At the r²SCAN on r²SCAN+rVV10 geometries level, a surface O atom (bonded to 2 H and Zn; donating an H bond to I, donating an H bond to O; 0.6 Å above the adsorbate-free surface's top heavy atom) beside reacted SiH2I2 (split into SiH2 (on O) and 2 × I (on Zn)) on hydroxylated wurtzite ZnO(0001) (5.6 bridging OH/nm²) (at a coverage of 0.92/nm²) (remark: the slab has an unscreened polarization field; other products may be lower) shows a Bader charge on O in the ground state of -1.34 e and a Bader charge of O with the core hole (hole charge included) of -0.85 e.